We ran DFT-PBEsol on Ge2Sn4Se5Te [P3m1, trigonal] (biaxial ε_∥ = -0.5%, (11-20) plane) and found that its strain energy per atom is 0.357 meV/atom and its average in-plane stress (σ_xx + σ_yy)/2 (tensile > 0) is -0.466 GPa.

We ran DFT (r2SCAN) on iridium bismuth sulfide (IrBiS) [Pca21, orthorhombic] (same cell size and shape as IrSbS) and found that its average nearest-neighbor distance ⟨d_NN⟩ is 2.444 Å and its average of the 4 shortest interatomic distances from the Bi site is 2.640 Å.